We ran DFT (r2SCAN) on the Ti-Ir compound Ti5Ir in P4/mmm and found that its mean density of states in a window of roughly ±0.2 eV centred on E_F is 1.131 states/eV per atom.
We ran DFT-LDA on In4GaAs2P3 in R3m and found that its ΔH_f is -0.22 eV/atom.
When the Ni-Cu-In compound NiCu2In4 in R-3m is calculated with DFT (PBEsol), the frequency of the lowest Γ-point optical mode (negative values denote imaginary frequencies) is 76.80 cm-1.
We ran DFT-LDA on BaSrAl4S4Se4 in C222 and found that its atomic volume is 24.7 Å3/atom.